Simulation summary

Within DFT (r2SCAN), an O atom (bonded to 2 In, 1 Ga and 1 Zn; 3.26 Å from the defect) at an O vacancy (charge +2; the missing O was bonded to 1 In, 1 Ga and 1 Zn; nearest metals Zn at 2.0 Å, In at 2.3 Å, Ga at 2.9 Å, Zn at 3.2 Å and Ga at 3.3 Å) in amorphous InGaZnO4 of low density (4.75 g/cm³) (remark: not checked against measurements; a learned potential made the glass; without the cell's charged background, about 0.2 eV higher per unit of positive charge; with the core hole its sign may differ) is found to have an O 1s BE shift (initial state only) vs. mean O BE of the defect-free film of 0.76 eV and an O 1s BE shift (initial state only, same atom, defective minus pristine) of 0.14 eV.